First-principles data

We ran AM05 on Co2 Si1 W1 [Fm-3m, No. 225] and found that its magnetic moment is 0.2 μ_B/atom.
When Hg2 Mn1 O3 [Pmmn, No. 59] is calculated with r2SCAN meta-GGA, the magnetic moment is 0.0 μ_B/atom.
When Cr6 P1 Sb5 [R32, No. 155] is calculated with DFT (PBE), the magnetic moment is 1.2 μ_B/atom.
When Bi1 Fe1 O6 Sc2 [R3, No. 146] ((11-20) plane strained biaxially by +3%) is calculated with DFT-LDA, the magnetic moment is 0.5 μ_B/atom.
When Cu1 Ni1 [P4/mmm, No. 123] (keeping the AuCu lattice) is calculated with PW91 (remark: doubtful: it relaxed to a cell whose proportions differ from the given one's by over 8%), the magnetic moment is 0.2 μ_B/atom.
We ran PBE+U on Na4LiCoO4 [Pmn21] and found that its magnetic moment is 0.0 μ_B/atom.
We ran PW91 on Al3 Co4 Fe1 [P4/mmm, No. 123] ((100) plane strained biaxially by +3%) and found that its magnetic moment is 0.7 μ_B/atom.
When YMn3Ta3Ge6 [P6mm] is calculated with r2SCAN meta-GGA, the magnetic moment is 0.8 μ_B/atom.
We ran DFT (PBE) on Cd1 Cu2 O3 [I-4m2, No. 119] and found that its magnetic moment is 0.3 μ_B/atom.
We ran PBE+U on NaNiZrF7 [Cmcm] and found that its magnetic moment is 0.2 μ_B/atom.
When hcp Ni is calculated with r2SCAN meta-GGA, the magnetic moment is 0.7 μ_B/atom. In experiments on Ni (Fm-3m), the saturation moment per atom is 0.6 μB (bulk).
When Co1 Rh1 [P-6m2, No. 187] ((11-20) plane strained biaxially by +1.5%) is calculated with DFT (PBEsol), the magnetic moment is 1.2 μ_B/atom.
When Al1 Cu3 Ni1 [R3m, No. 160] (keeping the AgCu3Al lattice) is calculated with DFT (PBE), the magnetic moment is 0.1 μ_B/atom.
We ran TPSS on CrN [P-6m2] (on the lattice of MoN) and found that its magnetic moment is 0.5 μ_B/atom.
We ran rVV10 on Cl2 Mn1 [R-3m, No. 166] (keeping the CoCl2 lattice) and found that its magnetic moment is 1.7 μ_B/atom.
When Ca1 S4 Ti2 [I41/amd, No. 141] is calculated with DFT (PBEsol), the magnetic moment is 0.2 μ_B/atom.